Within r2SCAN+rVV10 shifted to the HSE06 gap, GdTmAg<sub>2</sub>Te<sub>4</sub> [Cmm2] (remark: 4f levels left out) is found to have a calculated offset of the absorption onset above the band gap of 0.48 eV, a direct optical absorption onset E<sub>onset</sub> at 10 μm⁻¹ of 2.34 eV, an absorption coefficient at 589 nm from direct transitions of 3.8 per μm and an ideal solar cell efficiency for a 0.5 μm thick absorber with direct absorption only of 19.5 %.
CsNaPdBi<sub>2</sub> [Cmcm] was studied in r2SCAN shifted to the HSE06 gap + spin-orbit coupling, where its calculated offset of the absorption onset above the band gap equals 0.27 eV, its direct optical absorption onset E<sub>onset</sub> at 10 μm⁻¹ equals 1.09 eV, its absorption coefficient at 589 nm from direct transitions equals 49 per μm and its ideal solar cell efficiency for a 0.5 μm thick absorber with direct absorption only equals 16.0 %.